Al₃Ba₅Ga₂Sn [P-6m2] by PBEsol → mean density of states in a window of roughly ±0.4 eV centred on EF 0.462 states/eV per atom, modulus of rigidity (Hill average) 23.19 GPa, E_VRH 56.92 GPa, elastic stiffness constant C11 68.47 GPa, elastic stiffness constant C12 16.10 GPa, elastic stiffness constant C13 18.66 GPa
Ga₃LaNi [I4mm], tin substitutional on gallium (6-fold site), 1 of 15 replaced by r2SCAN+SOC → mean density of states in a window of roughly ±0.4 eV centred on EF 0.437 states/eV per atom